CuAuCa2P2 (No. 187) by HSE => elastic tensor component C44 36.01 GPa, νH 0.252, isotropic aggregate VP 4.904 km s⁻¹, S-wave velocity of the polycrystalline material 2.824 km s⁻¹, Debye temperature (elastic) 344.8 K
LiNaRbP (No. 160) by GGA-PBEsol => elastic tensor component C44 4.54 GPa, νH 0.262, isotropic aggregate VP 3.710 km s⁻¹, S-wave velocity of the polycrystalline material 2.108 km s⁻¹, Debye temperature (elastic) 230.2 K
PbCoRuO6 (No. 149) by HSE (remark: doubtful) => elastic tensor component C44 80.81 GPa, νH 0.315, isotropic aggregate VP 6.254 km s⁻¹, S-wave velocity of the polycrystalline material 3.249 km s⁻¹, Debye temperature (elastic) 488.0 K
CaAl2As2 (R-3m) by GGA-PBEsol => elastic tensor component C44 37.31 GPa, νH 0.237, isotropic aggregate VP 5.701 km s⁻¹, S-wave velocity of the polycrystalline material 3.348 km s⁻¹, Debye temperature (elastic) 388.5 K